Calculated properties

r2SCAN+rVV10 predicts that Tl6WO12 [R-3, #148] has a density of 10.36 g/cm^3, an energy relative to competing phases of -14 meV per atom and an E_coh of 4.12 eV per atom.
r2SCAN+rVV10 gives a (110) slab of Ti3O3N2 [Cmcm, #63] a surface energy σ of 1.13 J m-2.
r²SCAN predicts that Ti3C2N [P-3m1, #164] has a r.m.s. velocity on the Fermi surface of 6.66 10⁵ m/s, a ħω_p,a of 5.41 eV, a ħω_p,b of 5.41 eV and a plasma frequency along the c axis of 4.21 eV.
Meep, on r2SCAN+U with the gap of HSE06 gives Cu3ZnV4O14 [P1] an extinction ratio of the wire grid at 365 nm of 0.2 dB and a wire-grid transmission for the passed polarisation at 365 nm of 96 %.
r²SCAN gives KMg5Ga3 [Cmcm, #63] a density of 2.74 g/cm^3, an energy relative to competing phases of 92 meV per atom, an E_coh of 2.07 eV per atom and a density of states at the Fermi energy of 0.50 per eV per atom.
r2SCAN+rVV10 gives Ac3AlSe6 [Cmc21] a calculated band gap of 2.41 eV.
HSE06 with spin-orbit coupling where it matters, at 300 K gives Ag2CdGeTe3Se [Cm, #8] a valence-band DOS effective mass md* from HSE06 of 0.35 m_e and an n-type DOS effective mass md* at the HSE06 level of 0.09 m_e.
r²SCAN predicts that wolframite-type zinc molybdate has a density of 5.72 g/cm^3, an energy relative to competing phases of -28 meV per atom and an E_coh of 5.04 eV per atom. In experiments on ZnMoO4 (P-1), the density is 4.34 g/cm³.
HSE06 gives Li2(OH)I [Pnma] a calculated smallest direct gap of 5.57 eV.
HSE06 gives holmium(III) telluride [Fddd, #70] a BTE-calculated κ_latt in the direction of easiest heat flow at 300 K (DFT-HSE06) of 2.25 W m-1 K-1.
phonons alone in r2SCAN, at 300 K gives ScHf5N6 [C2/m, #12] a r2SCAN electron mean free path at 300 K of 5.6 nm.
r²SCAN gives TiCd [P4/nmm, #129] a density of 7.08 g/cm^3, an energy relative to competing phases of -8 meV per atom, an E_coh of 2.95 eV per atom and a density of states at the Fermi energy of 0.58 per eV per atom.
HSEsol gives CdZn4Se5 [I-4m2] a magnetization M of 0.00 μB per atom.
HSEsol gives Ba2AsCl [I4_1/amd, #141] a calculated smallest direct gap of 1.07 eV, a calculated Eg (with SOC) of 1.00 eV, a density of 4.54 g/cm^3 and an energy relative to competing phases of -17 meV per atom.
HSE06+D3 gives bismuth telluride chloride [P6_3mc, #186] a magnetization M of 0.00 μB per atom.
r²SCAN gives Na3InO3 [P21/c] an atomic volume of 14.9 Å³/atom.